DFT results

Q: What does r2SCAN meta-GGA give for RhPt<sub>12</sub>In<sub>3</sub> (space group P4/mmm)?
A: The logarithmic volume derivative of the magnetic moment is 2.33 and the bulk modulus −V(∂P/∂V) is 228 GPa.

Task: estimate the r2SCAN meta-GGA result for ScFeBC (space group P4/nmm).
Answer: logarithmic volume derivative of the magnetic moment 1.20 and bulk modulus −V(∂P/∂V) 165 GPa

Task: estimate the r2SCAN meta-GGA result for La<sub>3</sub>AgIn<sub>2</sub> (space group P4/mmm).
Answer: logarithmic volume derivative of the magnetic moment 0.82 and bulk modulus −V(∂P/∂V) 49.8 GPa

Task: estimate the r2SCAN meta-GGA result for YCrOSe<sub>2</sub> (space group C2/m).
Answer: logarithmic volume derivative of the magnetic moment 0.39 and bulk modulus −V(∂P/∂V) 100 GPa

Task: estimate the r2SCAN meta-GGA result for Ti4VSiSb2 (space group I4/mcm).
Answer: logarithmic volume derivative of the magnetic moment 3.92 and bulk modulus −V(∂P/∂V) 128 GPa

Task: estimate the r2SCAN meta-GGA result for TbFeGe2 (space group P21/m) (remark: 4f moments left out).
Answer: logarithmic volume derivative of the magnetic moment 1.86 and bulk modulus −V(∂P/∂V) 93.8 GPa

Q: What does r2SCAN meta-GGA give for ScMnRu<sub>2</sub>C (space group P4/mmm)?
A: The logarithmic volume derivative of the magnetic moment is 1.03 and the bulk modulus −V(∂P/∂V) is 205 GPa.

Task: estimate the r2SCAN+U result for NiMnAsO<sub>6</sub> (space group P-31c).
Answer: logarithmic volume derivative of the magnetic moment 0.37 and bulk modulus −V(∂P/∂V) 164 GPa

Task: estimate the r2SCAN meta-GGA result for Sc<sub>3</sub>Fe<sub>4</sub>Ge<sub>2</sub>Si<sub>2</sub> (space group Immm).
Answer: logarithmic volume derivative of the magnetic moment 1.08 and bulk modulus −V(∂P/∂V) 118 GPa

Q: What does r2SCAN+rVV10 give for CeBiOS2 (space group P4/nmm)?
A: The logarithmic volume derivative of the magnetic moment is 0.67 and the bulk modulus −V(∂P/∂V) is 63.7 GPa.

Q: What does r2SCAN meta-GGA give for MgFeAl<sub>9</sub> (space group P6<sub>3</sub>/mmc)?
A: The logarithmic volume derivative of the magnetic moment is 8.08 and the bulk modulus −V(∂P/∂V) is 75.9 GPa.

Q: What does r2SCAN+rVV10 give for MgIrCl<sub>6</sub> (space group C2)?
A: The logarithmic volume derivative of the magnetic moment is 0.03 and the bulk modulus −V(∂P/∂V) is 20.7 GPa.

Task: estimate the r2SCAN meta-GGA result for GdCoGa<sub>5</sub> (space group P4/mmm).
Answer: logarithmic volume derivative of the magnetic moment 0.06 and bulk modulus −V(∂P/∂V) 94.6 GPa

Q: What does r2SCAN meta-GGA give for PrMgSn (space group Pnma) (remark: 4f moments left out)?
A: The logarithmic volume derivative of the magnetic moment is 0.23 and the bulk modulus −V(∂P/∂V) is 56.2 GPa.

Task: estimate the r2SCAN meta-GGA result for Ti3IrO (space group I4/mcm).
Answer: logarithmic volume derivative of the magnetic moment 17.4 and bulk modulus −V(∂P/∂V) 208 GPa

Q: What does r2SCAN meta-GGA give for Sc<sub>5</sub>Sb<sub>3</sub>S (space group P6<sub>3</sub>/mcm)?
A: The logarithmic volume derivative of the magnetic moment is 0.92 and the bulk modulus −V(∂P/∂V) is 84.1 GPa.

Q: What does r2SCAN+rVV10 give for MnRuSe<sub>2</sub> (space group P-4m2)?
A: The logarithmic volume derivative of the magnetic moment is 0.70 and the bulk modulus −V(∂P/∂V) is 31.8 GPa.

Q: What does r2SCAN+U give for Ag<sub>2</sub>FeF<sub>8</sub> (space group P-3m1)?
A: The logarithmic volume derivative of the magnetic moment is 0.09 and the bulk modulus −V(∂P/∂V) is 82.5 GPa.

Task: estimate the r2SCAN meta-GGA result for AuIr<sub>5</sub>S<sub>8</sub> (space group F-43m).
Answer: logarithmic volume derivative of the magnetic moment 0.13 and bulk modulus −V(∂P/∂V) 141 GPa

Q: What does r2SCAN+rVV10 give for VTeSe (space group C2/m)?
A: The logarithmic volume derivative of the magnetic moment is 0.39 and the bulk modulus −V(∂P/∂V) is 30.0 GPa.

Q: What does r2SCAN meta-GGA give for Ca<sub>2</sub>Co<sub>2</sub>Si<sub>2</sub>C (space group C2/m)?
A: The logarithmic volume derivative of the magnetic moment is 5.40 and the bulk modulus −V(∂P/∂V) is 91.2 GPa.

Task: estimate the r2SCAN meta-GGA result for Sc3Zr (space group Imm2).
Answer: logarithmic volume derivative of the magnetic moment 0.49 and bulk modulus −V(∂P/∂V) 65.0 GPa

Q: What does r2SCAN meta-GGA give for Hf<sub>2</sub>CrFe<sub>3</sub> (space group R-3m)?
A: The logarithmic volume derivative of the magnetic moment is 1.84 and the bulk modulus −V(∂P/∂V) is 144 GPa.

Q: What does r2SCAN meta-GGA give for LaMgIrO6 (space group P312)?
A: The logarithmic volume derivative of the magnetic moment is 0.02 and the bulk modulus −V(∂P/∂V) is 121 GPa.